First-principles data

compound & theory & remark & result \\
\hline
non-crystalline Se-As (14 at.% As, balance Se) & r2SCAN with HSE06's shift & a learned potential made the glass & refractive index at 1550 nm 2.676 \\
non-crystalline Zr$_{5}$IrN$_{4}$ & r2SCAN & a learned potential made the glass; this method failed its lab check & total thermal conductivity at room temperature 2.47 W/m-K; electron thermal conductivity at room temperature 1.86 W/m-K; lattice component of the thermal conductivity at room temperature 0.61 W/m-K \\